DFT results

As8O8Te3S (P4/mmm, No. 123) | SG4 | density of states within about 0.4 eV of the Fermi level: 0.120 states/eV per atom
Ga3B4N4P3 (R3m, No. 160), at 3 GPa | r2SCAN+rVV10 | density of states within about 0.4 eV of the Fermi level: 0.090 states/eV per atom
Zr4Ta2SiC4 (C2/m, No. 12) | DFT (PBEsol) | density of states within about 0.4 eV of the Fermi level: 0.332 states/eV per atom
TaNb10 (C2/m, No. 12), at 5 GPa | mTASK | density of states within about 0.4 eV of the Fermi level: 1.245 states/eV per atom
URh2Si2 (Fmmm, No. 69) | PBEsol+SOC | density of states within about 0.4 eV of the Fermi level: 1.295 states/eV per atom | largest spin moment on one atom: 1.291 μB | largest orbital moment on one atom, in size: 1.978 μB; vs lab value: URh2Si2 (ThCr2Si2 type, I4/mmm): ordered moment 2 μB (for U)
Hf4MoSi3 (I4/mcm) | TM | density of states within about 0.4 eV of the Fermi level: 0.539 states/eV per atom
CrRhPd6 (P4/mmm, No. 123), biaxially strained by -3% in the (110) plane, cell otherwise fixed | DFT (r2SCAN) (remark: doubtful) | density of states within about 0.4 eV of the Fermi level: 1.265 states/eV per atom | largest spin moment on one atom: 3.272 μB | energy relative to the unstrained cell: 35.28 meV/atom | mean in-plane stress, positive in tension: -13.95 GPa
IrAlO4 (Pmmn, No. 59) | DFT (PBEsol) | density of states within about 0.4 eV of the Fermi level: 0.342 states/eV per atom | energy relative to the I41md order: 2.627 meV/atom
UAuSb2 (P4/nmm, No. 129), under biaxial strain of +1% in the (001) plane | hybrid DFT (HSE06) | density of states within about 0.4 eV of the Fermi level: 0.462 states/eV per atom
Au8InSn2 (C2/m) | rev-vdW-DF2 | density of states within about 0.4 eV of the Fermi level: 0.338 states/eV per atom
Zr2Ti3Ge4 (P21/c, No. 14), under biaxial strain of +2.4% in the (001) plane | DFT (PBEsol) | density of states within about 0.4 eV of the Fermi level: 0.622 states/eV per atom | energy relative to the unstrained cell: 16.68 meV/atom | mean in-plane stress, positive in tension: 6.857 GPa
Cr3FeCo4 (I4/mmm, No. 139), under biaxial strain of -3% in the (001) plane | DFT (r2SCAN) (remark: doubtful) | density of states within about 0.4 eV of the Fermi level: 0.883 states/eV per atom | largest spin moment on one atom: 2.523 μB